We ran PBEsol on Al0.75Sc0.25N (wurtzite), La content 16.7% of cation sites (Al28Sc12La8N48 SQS (one configuration), (0001) film strained biaxially by -1%, homogeneous +P to -P or reverse switching through the layered hexagonal structure) (remark: the same calculation in r2SCAN+rVV10 missed its lab check; real films switch at far lower fields) and found that its intrinsic coercive field from max. dE/dP along the path, forward switching is 26.7 MV/cm and its intrinsic coercive field from the maximum slope of the switching path, backward is 28.1 MV/cm. We ran PBEsol on polar orthorhombic (Pca21) ZrO2 with Mg on 3.12% of the cation sites and compensating vacancies on 1.56% of the O sites (film orientation (001), biaxial strain +2%, one Zr31MgO63 SQS, switching path: uniform, via Pbcm, oxygen through the cation planes) (remark: the same calculation in r2SCAN+rVV10 missed its lab check; real films switch at far lower fields) and found that its intrinsic coercive field from max. dE/dP along the path, forward switching is 13.9 MV/cm and its intrinsic coercive field from the maximum slope of the switching path, backward is 13.9 MV/cm. When polar orthorhombic (Pca21) HfO2 with Y on 6.25% of the cation sites and Ta on 6.25% of the cation sites (stress-free, one quasi-random Hf28Y2Ta2O64 cell, uniform polarization reversal with oxygen crossing the cation planes, through Pbcm) is calculated with r²SCAN+rVV10 (remark: this method missed its lab check; real films switch at far lower fields), the intrinsic coercive field from max. dE/dP along the path, forward switching is 17.5 MV/cm and the intrinsic coercive field from the maximum slope of the switching path, backward is 17.5 MV/cm. When Al0.67Sc0.33N (wurtzite), Lu content 12.5% of cation sites (zero pressure, single Al26Sc16Lu6N48 SQS realization, uniform (no nucleation or domain walls) switching through the layered hexagonal structure) is calculated with LDA (remark: the same calculation in r2SCAN+rVV10 missed its lab check; real films switch at far lower fields), the intrinsic coercive field from max. dE/dP along the path, forward switching is 6.1 MV/cm and the intrinsic coercive field from the maximum slope of the switching path, backward is 5.7 MV/cm. When ZrO2 (Pca2₁) doped with Ti at 6.25% of the cation sublattice (Zr30Ti2O64 SQS (one configuration), (111) film strained biaxially by -3%, collective polarization reversal with role reversal of polar and spacer layers) is calculated with LDA (remark: the same calculation in r2SCAN+rVV10 missed its lab check; real films switch at far lower fields), the intrinsic coercive field from max. dE/dP along the path, forward switching is 10.7 MV/cm and the intrinsic coercive field from the maximum slope of the switching path, backward is 10.7 MV/cm. We ran PBEsol on polar orthorhombic (Pca21) Hf0.5Zr0.5O2 with Ca on 3.12% of the cation sites and compensating vacancies on 1.56% of the O sites ((001) film at 0% biaxial strain, one quasi-random Zr16Hf15CaO63 cell, uniform polarization reversal with oxygen crossing the cation planes, through Pbcm) (remark: the same calculation in r2SCAN+rVV10 missed its lab check; real films switch at far lower fields) and found that its intrinsic coercive field from max. dE/dP along the path, forward switching is 17.2 MV/cm and its intrinsic coercive field from the maximum slope of the switching path, backward is 17.3 MV/cm. We ran LDA on polar orthorhombic (Pca21) ZrO2 with Ge on 6.25% of the cation sites ((001) film at -2% biaxial strain, one quasi-random Zr30Ge2O64 cell, uniform polarization reversal with oxygen crossing the cation planes, through Pbcm) (remark: the same calculation in r2SCAN+rVV10 missed its lab check; real films switch at far lower fields) and found that its intrinsic coercive field from max. dE/dP along the path, forward switching is 13.0 MV/cm and its intrinsic coercive field from the maximum slope of the switching path, backward is 13.1 MV/cm. We ran r2SCAN on Hf0.5Zr0.5O2:(Y,Ta) in the polar Pca2₁ phase, on 3.12% and 3.12% of cation sites respectively (zero pressure, single Hf15Zr15YTaO64 SQS realization, uniform (no nucleation or domain walls) switching via Pbcm with through-plane O displacement past the cations) (remark: the same calculation in r2SCAN+rVV10 missed its lab check; real films switch at far lower fields) and found that its intrinsic coercive field from max. dE/dP along the path, forward switching is 17.0 MV/cm and its intrinsic coercive field from the maximum slope of the switching path, backward is 17.2 MV/cm. We ran LDA on polar orthorhombic (Pca21) ZrO2 with Ba on 3.12% of the cation sites and compensating vacancies on 1.56% of the O sites (film orientation (111), biaxial strain 0%, one Zr31BaO63 SQS, switching path: uniform, via Pbcm, oxygen through the cation planes) (remark: the same calculation in r2SCAN+rVV10 missed its lab check; real films switch at far lower fields) and found that its intrinsic coercive field from max. dE/dP along the path, forward switching is 17.9 MV/cm and its intrinsic coercive field from the maximum slope of the switching path, backward is 15.9 MV/cm. We ran LDA on polar orthorhombic (Pca21) HfO2 with Ca on 3.12% of the cation sites and compensating vacancies on 1.56% of the O sites (Hf31CaO63 SQS (one configuration), (001) film strained biaxially by -2%, collective polarization reversal with role reversal of polar and spacer layers) (remark: the same calculation in r2SCAN+rVV10 missed its lab check; real films switch at far lower fields) and found that its intrinsic coercive field from max. dE/dP along the path, forward switching is 14.1 MV/cm and its intrinsic coercive field from the maximum slope of the switching path, backward is 13.9 MV/cm. When Al0.75Sc0.25N (wurtzite), Ga content 16.7% of cation sites (Al28Sc12Ga8N48 SQS (one configuration), (0001) film strained biaxially by -3%, homogeneous +P to -P or reverse switching through the layered hexagonal structure) is calculated with r2SCAN (remark: the same calculation in r2SCAN+rVV10 missed its lab check; real films switch at far lower fields), the intrinsic coercive field from max. dE/dP along the path, forward switching is 45.8 MV/cm and the intrinsic coercive field from the maximum slope of the switching path, backward is 46.4 MV/cm. When polar orthorhombic (Pca21) Hf0.5Zr0.5O2 ((001) film at -2% biaxial strain, one quasi-random Hf16Zr16O64 cell, uniform polarization reversal with oxygen crossing the cation planes, through Pbcm) is calculated with PBEsol (remark: the same calculation in r2SCAN+rVV10 missed its lab check; real films switch at far lower fields), the intrinsic coercive field from max. dE/dP along the path, forward switching is 16.5 MV/cm and the intrinsic coercive field from the maximum slope of the switching path, backward is 16.5 MV/cm. When Hf0.5Zr0.5O2 (Pca2₁) doped with C at 3.12% of the cation sublattice (zero pressure, single Zr16Hf15CO64 SQS realization, uniform (no nucleation or domain walls) switching via Pbcm with through-plane O displacement past the cations) is calculated with PBEsol (remark: the same calculation in r2SCAN+rVV10 missed its lab check; real films switch at far lower fields), the intrinsic coercive field from max. dE/dP along the path, forward switching is 21.6 MV/cm and the intrinsic coercive field from the maximum slope of the switching path, backward is 33.2 MV/cm. We ran LDA on HfO2 (Pca2₁) doped with Ce at 6.25% of the cation sublattice (Hf30Ce2O64 SQS (one configuration), (001) film strained biaxially by 0%, collective polarization reversal with role reversal of polar and spacer layers) (remark: the same calculation in r2SCAN+rVV10 missed its lab check; real films switch at far lower fields) and found that its intrinsic coercive field from max. dE/dP along the path, forward switching is 15.9 MV/cm and its intrinsic coercive field from the maximum slope of the switching path, backward is 15.9 MV/cm. We ran r²SCAN+rVV10 on wurtzite GaN with Li on 2.08% of the cation sites and Zr on 4.17% of the cation sites (stress-free, one quasi-random Ga45Zr2LiN48 cell, uniform polarization reversal through the layered hexagonal structure) (remark: this method missed its lab check; real films switch at far lower fields) and found that its intrinsic coercive field from max. dE/dP along the path, forward switching is 34.7 MV/cm and its intrinsic coercive field from the maximum slope of the switching path, backward is 34.5 MV/cm. When Al,Sc-codoped polar orthorhombic (Pca2_1) ZrO2 with Al on 3.12% and Sc on 3.12% of the cation sites and compensating vacancies on 1.56% of the O sites (all stresses relaxed to zero, one SQS model Zr30AlScO63, homogeneous (not domain-wall) switching with polar and spacer layers swapped) is calculated with r2SCAN (remark: the same calculation in r2SCAN+rVV10 missed its lab check; real films switch at far lower fields), the intrinsic coercive field from max. dE/dP along the path, forward switching is 6.6 MV/cm and the intrinsic coercive field from the maximum slope of the switching path, backward is 4.8 MV/cm.